Within r2SCAN shifted to the HSE06 gap, ordered NpOBr$_{0.5}$Cl$_{0.5}$ (P4mm) is found to have a refractive index at 589 nm (across c) of 2.34 and a refractive index at 589 nm (along c) of 2.20. Cu1 Dy3 Se7 Si1 (P6$_{3}$) was studied in r2SCAN shifted to the HSE06 gap, where its refractive index at 589 nm (across c) equals 3.03 and its refractive index at 589 nm (along c) equals 2.92. Within r2SCAN shifted to the HSE06 gap, Ca3 Sn2 (P4$_{3}$2$_{1}$2) is found to have a refractive index at 589 nm (across c) of 3.77 and a refractive index at 589 nm (along c) of 3.16. B2 Lu1 O6 Rb3 (P-3m1) was studied in r2SCAN shifted to the HSE06 gap, where its refractive index at 589 nm (across c) equals 1.69 and its refractive index at 589 nm (along c) equals 1.65. C$_{12}$H$_{12}$N$_{4}$O$_{4}$Zn (P-1) was studied in r2SCAN+rVV10 shifted to the HSE06 gap, where its refractive index at 589 nm (at 40° from c) equals 1.66, its refractive index at 589 nm (at 33° from a) equals 1.72 and its refractive index at 589 nm (at 47° from b) equals 1.83. Within r2SCAN+U shifted to the HSE06 gap, Cr2 Mg3 O8 (C222$_{1}$) is found to have a refractive index at 589 nm (along a) of 3.24, a refractive index at 589 nm (along b) of 3.27 and a refractive index at 589 nm (along c) of 3.97. Within r2SCAN+rVV10 shifted to the HSE06 gap, C$_{7}$H$_{8}$N$_{2}$O$_{4}$ (P-1) is found to have a refractive index at 589 nm (at 14° from b) of 1.59, a refractive index at 589 nm (at 23° from a) of 1.67 and a refractive index at 589 nm (at 34° from c) of 1.88. C2H18MgN2O12S2 (P-1) was studied in r2SCAN+rVV10 shifted to the HSE06 gap, where its refractive index at 589 nm (at 22° from b) equals 1.53, its refractive index at 589 nm (at 48° from a) equals 1.55 and its refractive index at 589 nm (at 38° from c) equals 1.56. Within r2SCAN+rVV10 shifted to the HSE06 gap, C5H5CoN2S2 (P21/c) is found to have a refractive index at 589 nm (at 21° from a) of 1.98, a refractive index at 589 nm (along b) of 2.00 and a refractive index at 589 nm (at 36° from c) of 2.58. Within r2SCAN shifted to the HSE06 gap, Dy6TeO12 (R-3) is found to have a refractive index at 589 nm (across c) of 1.96 and a refractive index at 589 nm (along c) of 1.94. La2 N6 P2 Ti1 (R-3m) was studied in r2SCAN shifted to the HSE06 gap, where its refractive index at 589 nm (across c) equals 2.97 and its refractive index at 589 nm (along c) equals 2.84. Within r2SCAN+rVV10 shifted to the HSE06 gap, As1 Te1 Y1 (Pnma) is found to have a refractive index at 589 nm (along a) of 4.68, a refractive index at 589 nm (along b) of 4.87 and a refractive index at 589 nm (along c) of 3.76. Ag3 Cu1 I4 (I-42m) was studied in r2SCAN+rVV10 shifted to the HSE06 gap, where its refractive index at 589 nm (across c) equals 2.32 and its refractive index at 589 nm (along c) equals 2.31. O8 S2 Sr1 Zn1 (R-3) was studied in r2SCAN shifted to the HSE06 gap, where its refractive index at 589 nm (across c) equals 1.70 and its refractive index at 589 nm (along c) equals 1.69. Within r2SCAN shifted to the HSE06 gap, C4 Na4 O16 Ti1 Zr2 (C2/c) is found to have a refractive index at 589 nm (along b) of 1.78, a refractive index at 589 nm (at 24° from c) of 1.78 and a refractive index at 589 nm (at 19° from a) of 1.88. Within r2SCAN shifted to the HSE06 gap, Cu2 Na2 Np1 Se4 (C2/m) is found to have a refractive index at 589 nm (perpendicular to the ab plane) of 2.75, a refractive index at 589 nm (along b) of 3.06 and a refractive index at 589 nm (along a) of 3.66. Within r2SCAN+rVV10 shifted to the HSE06 gap, ErW(CN)8·4H2O (P4/nmm) is found to have a refractive index at 589 nm (across c) of 0.98 and a refractive index at 589 nm (along c) of 1.67. Within r2SCAN shifted to the HSE06 gap, orthorhombic LiTiO(PO$_{4}$) is found to have a refractive index at 589 nm (along a) of 2.00, a refractive index at 589 nm (along b) of 1.81 and a refractive index at 589 nm (along c) of 1.84. Within r2SCAN shifted to the HSE06 gap, S4 Si1 Zn2 (I-42m) is found to have a refractive index at 589 nm (across c) of 2.35 and a refractive index at 589 nm (along c) of 2.33. NaInCr$_{2}$O$_{8}$·2H$_{2}$O (C2/m) was studied in r2SCAN shifted to the HSE06 gap, where its refractive index at 589 nm (perpendicular to the bc plane) equals 1.97, its refractive index at 589 nm (along b) equals 1.98 and its refractive index at 589 nm (along c) equals 2.08. ordered K$_{0.5}$Li$_{1.5}$NpS$_{3}$ (C2/m) was studied in r2SCAN shifted to the HSE06 gap, where its refractive index at 589 nm (at 14° from c) equals 2.24, its refractive index at 589 nm (at 23° from a) equals 2.51 and its refractive index at 589 nm (along b) equals 2.70. Within r2SCAN shifted to the HSE06 gap, Ag1 K1 Li1 P1 S4 (I-4) is found to have a refractive index at 589 nm (across c) of 2.25 and a refractive index at 589 nm (along c) of 2.18. Within r2SCAN+rVV10 shifted to the HSE06 gap, CsMnAs (P4/nmm) is found to have a refractive index at 589 nm (across c) of 3.40 and a refractive index at 589 nm (along c) of 3.03. Ba1 Np1 O6 Tb1 (P-31c) was studied in r2SCAN shifted to the HSE06 gap, where its refractive index at 589 nm (across c) equals 2.07 and its refractive index at 589 nm (along c) equals 1.93. Within r2SCAN+U shifted to the HSE06 gap, Ra3MnO5 (I4/mcm) is found to have a refractive index at 589 nm (across c) of 2.05 and a refractive index at 589 nm (along c) of 2.12. Within r2SCAN shifted to the HSE06 gap, Bi1 O6 Os1 Sr2 (C2/m) is found to have a refractive index at 589 nm (at 13° from c) of 2.72, a refractive index at 589 nm (along b) of 2.72 and a refractive index at 589 nm (at 47° from a) of 2.89. Within r2SCAN shifted to the HSE06 gap, Lu1 Mo1 Na2 O8 P1 (Ibca) is found to have a refractive index at 589 nm (along a) of 1.76, a refractive index at 589 nm (along b) of 1.80 and a refractive index at 589 nm (along c) of 1.77. Within r2SCAN shifted to the HSE06 gap, K4 O12 Ra1 U3 (R-3m) is found to have a refractive index at 589 nm (across c) of 1.97 and a refractive index at 589 nm (along c) of 1.94. Ba1 Ga3 La1 O7 (Cmm2) was studied in r2SCAN shifted to the HSE06 gap, where its refractive index at 589 nm (along a) equals 1.85, its refractive index at 589 nm (along b) equals 1.82 and its refractive index at 589 nm (along c) equals 1.85. CsTlCuCl4 (P21/m) was studied in r2SCAN+rVV10 shifted to the HSE06 gap, where its refractive index at 589 nm (at 17° from c) equals 2.02, its refractive index at 589 nm (at 27° from a) equals 2.06 and its refractive index at 589 nm (along b) equals 2.48. BaCaMgBi2 (Cmc21) was studied in r2SCAN shifted to the HSE06 gap+SOC, where its refractive index at 589 nm (along a) equals 4.01, its refractive index at 589 nm (along b) equals 3.76 and its refractive index at 589 nm (along c) equals 4.13. C8H16Mn3N6O16 (P-1) was studied in r2SCAN+U+rVV10 shifted to the HSE06 gap, where its refractive index at 589 nm (at 22° from b) equals 1.47, its refractive index at 589 nm (at 29° from c) equals 1.76 and its refractive index at 589 nm (at 34° from a) equals 1.77.